Calculated properties

When CuAsO4 in C2/c is calculated with r²SCAN+U, the G is 23 GPa and the elastic modulus is 56 GPa.

We ran DFT-r2SCAN on Cu2ZnIn2S5 (copper zinc indium sulfide) in Cm and found that its G is 28 GPa and its elastic modulus is 76 GPa.

When lithium calcium germanate in I-42m is calculated with r²SCAN+rVV10, the G is 54 GPa and the elastic modulus is 136 GPa.

When vanadium antimonate in Pnna is calculated with r²SCAN+rVV10, the G is 23 GPa and the elastic modulus is 64 GPa.

When BaAu2SiS4 in I222 is calculated with r²SCAN+rVV10, the G is 13 GPa and the elastic modulus is 34 GPa.

When Y2PS in R-3m is calculated with DFT-r2SCAN, the G is 62 GPa and the elastic modulus is 153 GPa.

We ran DFT-r2SCAN on KGdS2 (potassium gadolinium sulfide) in R-3m and found that its G is 29 GPa and its elastic modulus is 73 GPa.

When Na3BS3 in C2/c is calculated with r²SCAN+rVV10, the G is 17 GPa and the elastic modulus is 42 GPa.

We ran r²SCAN+rVV10 on the Sc-Rh compound Sc3Rh4 in R-3 and found that its G is 45 GPa and its elastic modulus is 123 GPa.

When TmTa2B6 (thulium tantalum boride) in P6/mmm is calculated with DFT-r2SCAN, the G is 223 GPa and the elastic modulus is 525 GPa.

We ran DFT-r2SCAN on Li3LuI6 (lithium lutetium iodide) in C2 and found that its G is 8 GPa and its elastic modulus is 19 GPa.

We ran r²SCAN+rVV10 on AgHg2GaS4 (silver mercury gallium sulfide) in I-42m and found that its G is 15 GPa and its elastic modulus is 42 GPa.

When P4S5 in P21 is calculated with r²SCAN+rVV10, the G is 8 GPa and the elastic modulus is 19 GPa.

When Dy4AlS2 (dysprosium aluminum sulfide) in Cmcm is calculated with DFT-r2SCAN, the G is 41 GPa and the elastic modulus is 104 GPa.

When Ca2Sc2Pb2O (calcium scandium lead oxide) in I4/mmm is calculated with DFT-r2SCAN, the G is 41 GPa and the elastic modulus is 101 GPa.

We ran r²SCAN+rVV10 on Tm3NiRhIn4 in P-6 and found that its G is 43 GPa and its elastic modulus is 112 GPa.

We ran DFT-PBEsol on gallium sesquitelluride in Cc and found that its G is 18 GPa and its elastic modulus is 44 GPa.

We ran r²SCAN+rVV10 on KZnSb (potassium zinc antimonide) in P63/mmc and found that its G is 22 GPa and its elastic modulus is 54 GPa.

When InSe2 (indium selenide) in P21/c is calculated with r²SCAN+rVV10, the G is 16 GPa and the elastic modulus is 41 GPa.

We ran DFT-r2SCAN on chalcopyrite CuBS2 and found that its G is 69 GPa and its elastic modulus is 175 GPa.

We ran r²SCAN+rVV10 on GaZr4Se8 (gallium zirconium selenide) in F-43m and found that its G is 27 GPa and its elastic modulus is 69 GPa.

When TaO(PO4) in Pnma is calculated with DFT-r2SCAN, the G is 65 GPa and the elastic modulus is 172 GPa.

We ran DFT-r2SCAN on PuVSi3 (plutonium vanadium silicide) in P63/mmc and found that its G is 94 GPa and its elastic modulus is 224 GPa.

When MnP-type iron monoarsenide in Pnma is calculated with DFT-r2SCAN, the G is 87 GPa and the elastic modulus is 200 GPa.

We ran r²SCAN+D4 on tetraphosphorus trisulfide in Pnma and found that its G is 5 GPa and its elastic modulus is 12 GPa.

We ran r²SCAN+rVV10 on BaAu2SnS4 (barium gold tin sulfide) in C2221 and found that its G is 15 GPa and its elastic modulus is 41 GPa.

We ran DFT-r2SCAN on the Ac-Ir-Sn compound AcIr2Sn2 in P4/nmm and found that its G is 42 GPa and its elastic modulus is 113 GPa.

We ran DFT-r2SCAN on Ho3IrB7 (holmium iridium boride) in Cmcm and found that its G is 155 GPa and its elastic modulus is 364 GPa.

When barium nitridoborate in P212121 is calculated with DFT-r2SCAN, the G is 23 GPa and the elastic modulus is 61 GPa.

We ran DFT-r2SCAN on potassium fluoroboratoberyllate in R-3c and found that its G is 41 GPa and its elastic modulus is 98 GPa.

When Li2B2S5 in Cmcm is calculated with r²SCAN+rVV10, the G is 10 GPa and the elastic modulus is 27 GPa.

When chalcopyrite silver thioaluminate is calculated with r²SCAN+rVV10, the G is 19 GPa and the elastic modulus is 52 GPa.